| formula | case | method | remark | change in the cell's outward dipole (at the transition state, from the surface before the step) [e Å] |
|---|---|---|---|---|
| α-cristobalite SiO2(101) slab terminated by 4.9 single Si–OH groups per nm² of surface | etch step (*NH)SiF3 + HCl(g) → *NH2 + SiClF3(g) (HCl breaking the last Si-N back bond), A_cell = 1.63 nm² | r²SCAN+rVV10 | the reference surface relaxed to a lower form; the saddle covers only a later part of the step | 0.02 |